First-principles data

Compound, Case, Method, Remark, Result
a-MoO3 surface (4.1 OH nm⁻²) representing the native oxide of molybdenum, "reaction [C6H5N]H* + Hf(NMe2)4 → [C6H5N]Hf(NMe2)3* + HNMe2 (Hf(NMe2)4 = tetrakis(dimethylamido)hafnium) at a full inhibitor layer of aniline (bound by aniline + OH* → C6H6N* + H2O; 2.7 per nm²), less one molecule per cell,, lateral cell area 1.46 nm², under 10 Pa of gas", transition-state theory on HSE06-D3(BJ)//r2SCAN+rVV10, "not checked against measurements; a higher saddle may lie on the way; a structure isn't fully relaxed; from a constrained structure, not a true saddle; its electronic state is in doubt; one patch of a glass that a learned potential made; with estimated vibrations", "lg(r_net / s⁻¹) per site, competing pathways excluded, T = 150 °C -0.4; lg(r_net / s⁻¹) per site, competing pathways excluded, T = 250 °C 2.1; lg(r_net / s⁻¹) per site, competing pathways excluded, T = 350 °C 2.1"
dissociation of VOF3⁻ into VOF2⁻ and F in the gas phase, -, ωB97M-V//ωB97X-D3(BJ), "not checked against measurements; unsure, as CCSD(T) disagrees", energy of dissociation at 0 K 5.43 eV
(100)-oriented MgO with a clean surface, "reaction Mg* + 2 HCl(g) + CO(g) → Mg vacancy holding 2 H + MgCl2(CO)(g) at a top Mg atom (originally bonded to 5 O), simulation cell with a 1.41 nm² cross-section parallel to the surface", RPBE//r2SCAN+rVV10, not checked against measurements, "overall reaction energy, normalized per atom removed 0.48 eV"
vacant O site near the interface of (001)-oriented monoclinic HfO2 on amorphous SiO2, "d = 2.0 Å from interface 1 into a-SiO2, local coordination 2 × Si", TASK, one site in one model; shallow levels aren't counted; a nearby site is lower; a lower state of another sort isn't counted, stable charge q for EF at the VBM of monoclinic HfO2 2 e; q_stable (EF at CBM of m-HfO2) 0.00 e
amorphous InGaZnO4 cooled from the melt at 3 K/ps, "Ga atom (neighbours O at 1.85, 1.91, 2.00, 2.01 and 2.06 Å; nearest metal In at 3.03 Å; 2.21 Å from the defect) at interstitial H (charge 0; as H on metal; nearest metals Zn at 1.8 Å, Ga at 2.2 Å, Zn at 2.4 Å, Zn at 2.6 Å and Ga at 2.7 Å)", HSE06 on r2SCAN geometries, a learned potential made the glass; this method's Ga and In couplings were 30 to 70% too small in two measured radicals; the isotropic part lacks core polarization; this form is never the stable one in HSE06, isotropic hyperfine parameter for ⁶⁹Ga -94.3 MHz; principal value of A(⁶⁹Ga) with the smallest magnitude -91.4 MHz; principal ⁶⁹Ga HFCC (middle in magnitude) -93.7 MHz; ⁶⁹Ga HFC tensor principal value of greatest magnitude -97.9 MHz
unsupported 6-cation-layer (010) slab cleaved from ferroelectric o-Hf0.5Zr0.5O2 (Pca21), "spontaneous polarization along c, Hf/Zr/Hf/Zr plane sequence, top and bottom surfaces each with 1 HF added per 27 Å²", HSE06 on r2SCAN+rVV10 geometries, not checked against measurements, "surface formation energy (mean of both faces, relative to the crystal and free HF at 0 K) 0.47 J m-2; relative energy (references: bulk monoclinic P21/c and free HF, 0 K) 196.7 meV per cation; energy of the parent bulk crystal relative to the bulk monoclinic (P21/c) phase 66.5 meV per cation; mean HF uptake energy per molecule, relative to the adsorbate-free film (negative if downhill) -2.251 eV"
transition state for the gas-phase silylation reaction WOF4 + Si2H6 → WO(SiH3)F3 + SiH3F, reaction path with 2S+1 = 1, ωB97X-D3(BJ), -, imag. freq. (abs. value) 63 cm⁻¹; Hirshfeld fragment charge (first reactant) -0.43 e
SiO2 on Si(001) (model 3), added S atom (bonded to 2 Si at 2.12 Å with an angle of 114°; 1.9 Å into the Si from the interface) at a regular Si-Si bond with added S (charge 0; 1.5 Å into the Si from the interface) in a stack, HSE06, one small model of the interface, ground-state IAO charge of S -0.45 e
In-substituted m-phase HfO2 (P21/c) with an In cation fraction of 6.25% and a compensating O-vacancy fraction of 1.56%, "0 GPa, Hf30In2O63 quasirandom supercell, single configuration", r2SCAN+rVV10, not checked against measurements, mean high-frequency relative permittivity 4.54
Sn-doped monoclinic HfO2 (P21/c) with 25% of cation sites substituted, "0 GPa, Hf24Sn8O64 quasirandom supercell, single configuration", PBEsol, not checked against measurements, short lattice constant of the pseudocubic cell 5.115 Å; intermediate pseudocubic lattice constant 5.131 Å; longest cell edge in the pseudocubic setting 5.334 Å
gas-phase dissociative ionization e⁻ + MoCp2(OH)2 → MoCp2(OH)⁺ + OH + 2 e⁻, -, B2GP-PLYP-D3(BJ)//ωB97X-D3(BJ), not checked against measurements, thermochemical reaction threshold ΔE(0 K) 8.52 eV
gaseous GePhCl3, name: trichloro(phenyl)germane, binary-encounter-Bethe (BEB) theory on Hartree-Fock orbitals with an ωB97M-V threshold, not checked against measurements, electron-impact total ionization cross section (TICS) at 10 eV 0.0476 Å²; electron-impact total ionization cross section (TICS) at 12 eV 0.656 Å²; electron-impact total ionization cross section (TICS) at 15 eV 2.78 Å²; electron-impact total ionization cross section (TICS) at 20 eV 7.99 Å²; electron-impact total ionization cross section (TICS) at 30 eV 15.6 Å²; electron-impact total ionization cross section (TICS) at 50 eV 21.9 Å²
pristine W(110), "ordered monolayer of the carboxylic acid C19H38O2 (R-COOH → RCOO* + ½ H2, R = octadecyl)", optB88-vdW on rev-vdW-DF2 geometries, "not checked against measurements; a small difference, which magnifies errors; at one density or more, a carboxylate has bent over, and binds through its carbon too", reaction energy per additional molecule as coverage goes from 3.54 to 4.04 nm⁻² (negative if favourable) -3.3 eV
low quartz (silica), "Re replacing Si (Re_{Si}), charge-state-specific ground-state geometry", DD-r2SCAN, not checked against measurements, "E(+1/+2) - E_VBM 2.72 eV; linear pressure coefficient of ε(+2/+1) − E_VBM 42 meV/GPa; shift per unit pressure of the (+2/+1) trap depth measured from the conduction band edge, EC − ET 87 meV/GPa"
reaction Si2H6* + F* → SiH3SiH2* + HF* on Si-terminated tetragonal WSi2(112), -, r2SCAN+rVV10//rev-vdW-DF2, the same calculation in rev-vdW-DF2 missed its lab check, activation barrier with respect to the separately adsorbed reactants 2.01 eV
"wurtzite AlN with Mg on 12.5% of the cation sites and Zr on 12.5% of the cation sites, with the dopants filling whole columns along c", "stress-free, Al36Mg6Zr6N48 cell", HSE06, -, longitudinal acoustic velocity along c (open circuit) 9.46 km s⁻¹
gas-phase reaction HF + SiH3OSiOSiH3 → SiHF(OSiH3)2, "second reactant: a molecular model of a twofold Si, which is a silylene; surface modeled: silica", transition-state theory with Eckart tunneling on PW6B95-D3(BJ)//ωB97X-D3(BJ), not checked against measurements, log10 of the high-pressure-limit rate constant (cm³ molecule⁻¹ s⁻¹) at 100 °C -21.5; log10 of the high-pressure-limit rate constant (cm³ molecule⁻¹ s⁻¹) at 200 °C -19.8; log10 of the high-pressure-limit rate constant (cm³ molecule⁻¹ s⁻¹) at 300 °C -18.6; log10 of the high-pressure-limit rate constant (cm³ molecule⁻¹ s⁻¹) at 400 °C -17.8
amorphous indium gallium oxide with an atomic In:Ga ratio of 1:5, "In atom (neighbours O at 2.05, 2.10, 2.12, 2.18 and 2.27 Å; nearest metal Ga at 3.00 Å; 4.24 Å from the defect) at an O vacancy (charge +1; the missing O was bonded to 3 Ga; nearest metals Ga at 1.8 Å, Ga at 2.2 Å, Ga at 2.4 Å, Ga at 3.4 Å and Ga at 3.5 Å)", HSE06 on r2SCAN geometries, not checked against measurements; a learned potential made the glass; this method's Ga and In couplings were 30 to 70% too small in two measured radicals; the isotropic part lacks core polarization; this form is never the stable one in HSE06, isotropic ¹¹⁵In HFCC -13.1 MHz; ¹¹⁵In hyperfine interaction along the principal axis of weakest coupling -12.8 MHz; intermediate-magnitude principal value of the ¹¹⁵In hyperfine tensor -13.1 MHz; largest-magnitude eigenvalue of the In-115 hyperfine matrix -13.4 MHz
the gas-phase reaction B(tBu)3 → BH(tBu)2 + Me2C=CH2, -, transition-state theory on PBE0-D3(BJ), not checked against measurements, log10 k∞ (s⁻¹) at 200 °C -0.1; log10 k∞ (s⁻¹) at 300 °C 2.2; log10 k∞ (s⁻¹) at 400 °C 3.8
inward diffusion of N at the Ru(0001) surface, "1.7 N atoms/nm², from its most stable site up to 2.15 Å deep to that 2.15 to 4.3 Å deep", BEEF-vdW on rescaled rev-vdW-DF2 geometries, -, "effective barrier for the overall process, ZPE not included 2.36 eV"
"amorphous Si3N4, surface groups: 4.3 NH2/nm² + 4.3 NH/nm²", "reaction MoOF4 → MoOF3* + F*, cell footprint 1.16 nm²", optB88-vdW//r2SCAN+rVV10, r2SCAN+rVV10 missed its lab check on barriers; its edge-sharing tetrahedra may be unusually reactive; one patch of a glass that a learned potential made; the slab has a lower form, TS energy relative to separated reactants -0.43 eV
(111)-oriented silicon passivated with one hydrogen atom on each topmost atom, "ordered monolayer of the alkyne C12H5F17 (Si-H* + R-C≡CH → Si-CH=CHR*, R = 1H,1H,2H,2H-perfluorodecyl), packing density 2.23 molecules/nm², 2 per supercell", optB88-vdW on rev-vdW-DF2 geometries, this kind of calculation missed its lab check; such changes were mostly too negative, Φ_coated − Φ_uncoated (step in E_vac at zero band bending) -0.23 eV
aqueous ligand substitution [Hf(OH)4(H2O)2] + H⁺ + Br⁻ → [HfBr(OH)3(H2O)2] + H2O, -, PBE0-D3(BJ)/SMD//B3LYP-D4 with no outer waters and a literature proton hydration energy, "not checked against measurements, and ωB97M-V/SMD's mean absolute error on binding constants is 8.1 log units", log Keq at 25 °C 8.8
gaseous In(allyl)Me2, name: (allyl)dimethylindium, r2SCAN-D4//ωB97X-D3(BJ), not checked against measurements, vertical IP 7.75 eV; adiabatic ionization energy 6.84 eV; adiabatic electron affinity including structural rearrangement of the anion 0.62 eV; anion VDE (rearranged anion structure) 1.23 eV